With HSE, we obtain for tetragonal Ca$_{2}$SeS in #123 a theoretical VBM–CBM gap of 3.2 eV.

With HSE, we obtain for cubic NbIrCuGa in #216 a theoretical VBM–CBM gap of 0.8 eV.

Calculations on In2Pu2Br7 in Cmmm with HSE yield a theoretical VBM–CBM gap of 0.0 eV.

With HSE, we obtain for cubic Ra$_{2}$MnMoO$_{6}$ in #225 a theoretical VBM–CBM gap of 2.7 eV.